Simulation summary

When the band of the antisymmetric C-H stretch of CH3 bonded to N (the lower in wavenumber of 2 such; 3 modes per cell) at the reacting site after the step N-H* + Hf(NEtMe)4 → N-Hf(NEtMe)3* + HNEtMe on α-cristobalite SiO2(101) with 4.9 NH2 per nm² (1.6 nm² cell) is calculated with rev-vdW-DF2 (remark: one of several forms of this termination; the product may have lower forms), the average bond length for the stretching mode is 1.111 angstrom.

When the band of the antisymmetric N-H stretch of weakly hydrogen-bonded NH2 bonded to Si (4 modes per cell) at the reacting site before the step N-MoF5* + N2H4 → N-MoF4(NHNH2)* + HF (earlier: MoF6 binds at N-H and loses F as HF; one surface proton had also moved) on β-Si3N4(0001) with NH2 and NH coverages of 6.0 and 6.0 nm⁻² (slab model with a cell area of 1.5 nm²) is calculated with rev-vdW-DF2, the average bond length for the stretching mode is 1.019 angstrom.

When the band of the O-H stretch of hydrogen-bonded OH bonded to two Al (the lower in wavenumber of 2 such; one mode per cell) at the reacting site after the step O-H* + Hf(MeCp)2Me(OMe) → O-Hf(MeCp)2(OMe)* + CH4 on hydroxylated α-Al2O3(0001) with a bridging OH density of 15.3 nm⁻² (slab model with a cell area of 1.4 nm²) is calculated with PBEsol (remark: the product may have lower forms), the average bond length for the stretching mode is 0.993 angstrom.

We ran r2SCAN+rVV10 on the band of the C-H stretch of CH bonded to three Si (one mode per cell) at the reacting site after the step PH3(g) → PH2* + H* (at the two atoms of one dimer (bare Si and bare C)) on bare silicon (001) surface with a 2×1 reconstruction (slab model with a cell area of 2.4 nm²) (remark: the product may have lower forms) and found that its average bond length for the stretching mode is 1.100 angstrom and its axial component of the bond's Cartesian interatomic force constant is 29.7 eV/Å².

When the band of the O-H stretch of OH bonded to two In (one mode per cell) at the reacting site before the step O-H* + MoO2Cl2 → O-MoO2Cl* + HCl on hydroxylated bixbyite In2O3(111) surface with 3.4 bridging OH/nm² (slab model with a cell area of 1.8 nm²) is calculated with r2SCAN+rVV10, the average bond length for the stretching mode is 0.962 angstrom and the axial component of the bond's Cartesian interatomic force constant is 50.1 eV/Å².

When the band of the Ga-O stretch of OH bonded to Ga (one mode per cell) at the reacting site after the step H2O(g) → OH* + H* (at two bonded surface atoms (bare Ga and bare N)) on clean GaN(10-10) (1.3 nm² cell) is calculated with PBEsol (remark: the product may have lower forms), the average bond length for the stretching mode is 1.803 angstrom.

We ran PBEsol on the band of the Si-H stretch of SiH2 bonded to two Ge (4 modes per cell) at the reacting site before the step H* + H* → H2(g) (with both atoms from the first of two neighbouring top atoms that aren't dimerised (SiH-H and SiH-H); each site atom also has an outer H) on H-covered Ge(001)-2×1, with its top layer of Si (slab model with a cell area of 2.6 nm²) and found that its average bond length for the stretching mode is 1.506 angstrom.

When the band of the symmetric O-H stretch of hydrogen-bonded OH2 bonded to Zn (4 modes per cell) on hydroxylated wurtzite ZnO(10-10), with 3.0 terminal OH, 3.0 bridging OH and 3.0 H2O per nm² (1.3 nm² cell) is calculated with rev-vdW-DF2, the average bond length for the stretching mode is 1.016 angstrom.